DFT results

compound  case  theory  remark  transition level above valence band of amorphous In2O3 (+6/+5) [eV]
N_O near the a-HfO₂/a-In₂O₃ interface  5.5 Å deep in a-In₂O₃, measured from interface 1  DFT-r2SCAN  one site in one model; a metastable level in HSE06; the glass itself may hold the carrier; includes a wider rearrangement of the stack; a lower state of another sort isn't counted; an unsure charge correction; the same calculation in HSE06 missed its lab check  0.21